Computed values

Q: What does r2SCAN+rVV10 give for Cu3Ti3Sb4 (P-3m1, #164)?
A: The density is 7.21 g/cm³, the energy above competing phases is 133 meV/atom, the cohesive energy is 4.07 eV/atom and the states at Fermi level is 0.32 per eV per atom.